Computed values

| Compound | Space group | System | Method | Remark | me* [m₀] | lab value |
|---|---|---|---|---|---|---|
| Sc5Al3N8 | P2/m | Pm order with 54% unlike pairs | optB88-vdW | - | 0.26 | - |
| SnGeSiSe6 | P2 | +1.6% biaxial strain in the (100) plane | PBEsol | doubtful: the gap is so narrow that the bands may be inverted | 0.08 | - |
| CsRbAg4I6 | Amm2, no. 38 | +1.2% [010] uniaxial strain | PBEsol | - | 0.26 | - |
| ScGa2AlO6 | R3, no. 146 | - | PBE | - | 0.35 | - |
| Mg5Cd3S8 | P-4, no. 81 | - | GLLB-SC | - | 0.29 | - |
| Li3AsO4 | Pmn21 | -1.2% uniaxial strain along [001] | LDA | - | 0.60 | - |
| MnSe2O6 | P21/c | +3% uniaxial strain along [001] | PBEsol | - | 1.68 | - |
| SnGeO2 | P4/nmm, no. 129 | -0.8% (001) biaxial strain | r²SCAN+rVV10 | - | 0.26 | - |
| SnGeSi2O8 | C2, no. 5 | +2.4% equibiaxial strain in (100), other strain components zero | LDA | doubtful: it relaxed to a cell whose proportions differ from the given one's by over 8% | 0.55 | - |
| zincblende SiGe | - | - | SCAN | - | 0.27 | - |
| Os2Si3 | Pbcn, no. 60 | - | r2SCAN | - | 0.36 | - |
| InGa5N6 | Cm | +1% uniaxial strain along [100] | PBE+D3(BJ) | - | 0.13 | - |
| WMoSe4 | Pmmn | -0.5% biaxial strain in the (010) plane | GFN1-xTB (tight binding) | doubtful | 0.74 | - |
| Bi2ScAlO6 | P4/mmm, no. 123 | at 16 gigapascals | PBE | - | 0.17 | - |
| SnSiO4 | Pc, no. 7 | +4.5% (001) biaxial strain | PBEsol | - | 0.61 | - |
| orthorhombic GeSe | - | - | rev-vdW-DF2 | - | 0.25 | - |
| Ga3Al2P5 | Imm2, no. 44 | - | PBE+D3+SOC | doubtful | 0.35 | - |
| GaAlO3 | R3c | +1% biaxial strain in the (0001) plane | PBE | - | 0.34 | - |
| Pb3STe2 | I4/mmm | +1.6% biaxial strain in the (001) plane | LDA | - | 0.15 | - |
| GeSi2O6 | C222, no. 21 | at 4 gigapascals | BLYP | - | 0.67 | - |
| rutile TiO2 | P4_2/mnm, no. 136 | shear strain of +0.75% between the [100] and [001] directions | PBEsol | doubtful | 0.82 | unstrained TiO2 (anatase, I41/amd): electron mass 1 m_e (smallest effective mass, slightly oxygen-deficient) |
| BaCu2O2 | I4_1/amd, no. 141 | -1.5% (100) biaxial strain | PBE | - | 0.35 | - |
| GeSi5 | P2/m, no. 10 | at 2 gigapascals | PBEsol | doubtful | 0.26 | - |
| CuAu-I GaAlAs2 | - | -1.5% equibiaxial strain in (001), other strain components zero | PBE | doubtful | 0.08 | - |
| tetragonal perovskite PbTiO3 | - | +2% equibiaxial strain in (110), other strain components zero | optB88-vdW | doubtful | 0.93 | - |
| MgZn6Se7 | R3m, no. 160 | +1.6% (0001) biaxial strain | PBE | - | 0.10 | - |
| InGa3Se2S2 | P3m1, no. 156 | at 2 gigapascals | optB86b-vdW | - | 0.13 | - |
| MgZnGe2O6 | Cm, no. 8 | - | PBE | - | 0.29 | - |
| SiO2 | C2/c | -2.25% uniaxial strain along [100] | r2SCAN | - | 0.54 | SiO2 (amorphous): electron mass 0.5 m_e (film, tunnelling effective mass, thermally grown thin oxide, Fowler-Nordheim tunnelling) |
| In4GaAlP6 | Cm | -3% uniaxial strain along [100] | r2SCAN | - | 0.16 | - |
| Zn2SnGeO6 | R3, no. 146 | +0.75% (0001) biaxial strain | r2SCAN | - | 0.23 | - |
| GaB3N2P2 | Imm2, no. 44 | - | PBE+D3(BJ) | - | 0.54 | - |